C [Fd-3m], N on C's site next to S on C's site, charge +1, C3v symmetry, atom: the defect's S, with 3 C as neighbours | r2SCAN | largest wavenumber from the one-atom partial Hessian (rest of the lattice frozen) 646 1/cm | second-highest vibrational wavenumber from the single-atom partial Hessian (all other atoms frozen) 637 1/cm | lowest principal Einstein frequency of the atom with the rest of the lattice held fixed 549 1/cm
Ta_1 on Cu(110) | PBEsol (remark: the same calculation in r2SCAN+rVV10 missed its lab check on metal adatoms; the adatom is metastable, as it's lower once it enters or rearranges the surface) | energy change on adsorbing an isolated atom on the surface (negative if bound) -5.929 eV
SiO₂-covered Si(001) (model #4), Si dangling bond (backed by three Si, a centre of the Pb family) (charge 0; spin moment 1 μB; 1.3 Å into the Si from the interface; nearest its centre are Si at 0.0 Å, Si at 2.3 Å and Si at 2.3 Å) in a stack | PBEsol on HSE06 geometries (remark: atoms' shifts narrowly missed their lab check; one small model of the interface) | defect-induced Si 2p XPS binding energy shift in the initial-state approximation, averaged over 3 atoms located 3.8 Å from the center of the defect 0.00 eV | initial-state O 1s binding energy shift due to the defect, for a single atom 3.8 Å from the defect centre 0.01 eV | defect-induced Si 2p XPS binding energy shift in the initial-state approximation, averaged over 4 atoms located 3.9 Å from the center of the defect 0.01 eV | initial-state O 1s binding energy shift due to the defect, for a single atom 4.1 Å from the defect centre -0.01 eV
amorphous mixed oxide of indium, gallium and zinc in the atomic proportions 2:1:2, O atom (bonded to 2 In and 2 Zn at 1.94 to 2.26 Å) (the higher in coupling of 2 such), defect-free quenched configuration #1 | HSE06 on r²SCAN geometries (remark: such values missed their lab check; a learned potential made the glass) | oxygen-17 quadrupolar coupling C_Q -2.18 MHz